CoCu2GeAs3 (P2/c) was studied in r2SCAN+rVV10, where its net magnetic moment equals 0.00 μB per atom.
Within r2SCAN+rVV10, Sn₂RuSe₆ (tin ruthenium selenide) (C2/m) is found to have a formation energy of -0.23 eV per atom.
Ti₅V₂MnC₈ (titanium vanadium manganese carbide) (I4/mmm) was studied in DFT (r2SCAN), where its computed band gap equals 0.00 eV.
TaVWCrAgAl (Amm2) was studied in DFT (r2SCAN), where its density equals 10.66 g/cm³, its energy above competing phases equals 106 meV/atom, its cohesive energy equals 5.15 eV/atom and its states at Fermi level equals 0.50 per eV per atom.
InNbF₈ (indium niobium fluoride) (P-1) was studied in r2SCAN+rVV10, where its volume equals 16.1 Å³ per atom.
The (101) facet of calcium fluoride (CaF₂) (P4₂/mnm) was studied in DFT (r2SCAN), where its surface energy equals 0.66 J/m². When CaF2 (fluorite, Fm-3m) is measured, the surface energy is 0.45 J/m² (controlled cleavage).
Li2V3O5 (P-1) was studied in r2SCAN+U, where its shear modulus equals 103 GPa and its Young's modulus equals 252 GPa.
Na₃Li₃Cu₄CoF₂₁ (P1) was studied in r2SCAN+U, where its density equals 3.30 g/cm³ and its energy above competing phases equals 26 meV/atom.
Within HSE06+D3, Mn₃Te₂Cl₄ (Pnnm) is found to have a net magnetic moment of 0.00 μB per atom.
SiB2O5 (C2221) (no spin) was studied in r2SCAN+rVV10, where its formation energy equals -2.71 eV per atom.
Fe₃Ni₂Cu₃ intermetallic (P2/m) was studied in DFT (r2SCAN), where its density equals 8.66 g/cm³, its energy above competing phases equals 51 meV/atom, its cohesive energy equals 4.38 eV/atom and its states at Fermi level equals 0.47 per eV per atom.
Within r2SCAN+U, chromium antimonate (CrSbO₄) (Pna2₁) is found to have a bulk modulus of 213 GPa.
Within DFT (r2SCAN), Cu₈Bi intermetallic (Pmma) is found to have a computed band gap of 0.00 eV.
Within DFT (r2SCAN), Sc₂Mn₃Co intermetallic (P6₃/mmc) (non-spin-polarized) is found to have a density of 6.46 g/cm³, a cohesive energy of 3.66 eV/atom and a states at Fermi level of 0.793 per eV per atom.
Within DFT (r2SCAN), Ba₅TbTe₃ (barium terbium telluride) (Cm) is found to have a formation energy of -1.22 eV per atom.
Within r2SCAN+rVV10, PtO(SeO₄) (I-4) is found to have a computed band gap of 2.10 eV.
The (111) facet of MgHgGe (magnesium mercury germanide) (Pnma) was studied in r2SCAN+rVV10, where its work function equals 3.95 eV.
CrRuO₅ (chromium ruthenium oxide) (P1) was studied in r2SCAN+rVV10, where its formation energy equals -1.46 eV per atom.
PrPtSi (praseodymium platinum silicide) (P6₃/mmc) was studied in DFT (r2SCAN), where its formation energy equals -1.20 eV per atom.
Ti₂V₅Al intermetallic (P4/mmm) (double counting: fixed, bands: pbesol, kelvin: 600) was studied in PBEsol+DMFT at 600 K with a fixed double counting, paramagnetic, where its paramagnet's gap by DMFT equals 0.0 eV, its mass enhancement by DMFT equals 1.40, its electronic heat capacity coefficient γ by DMFT, per formula unit equals 40.9 mJ/(mol K²), its paramagnet's largest lasting local moment along one axis by DMFT equals 0.56 μB and its largest instantaneous local moment along one axis by DMFT equals 2.02 μB.
Within DFT (r2SCAN), MnCoB (manganese cobalt boride) (Ima2) is found to have a volume of 9.2 Å³ per atom.
Within r2SCAN+rVV10, the (11-22) facet of InGaS₃ (indium gallium sulfide) (P6₁) (remark: perhaps lowered by a distortion) is found to have a surface energy of 0.61 J/m².
Y₄AgGa₃ intermetallic (P2₁/m) was studied in DFT (r2SCAN), where its volume equals 24.2 Å³ per atom.
Within DFT (r2SCAN), HfVZn2 (Pmn21) is found to have a largest atomic moment of 2.39 μB, a magnetisation of 0.00 T, a size of the spin polarisation at Fermi level of 0.00 % and a lead of parallel spins over the best other order of -11 meV per magnetic atom.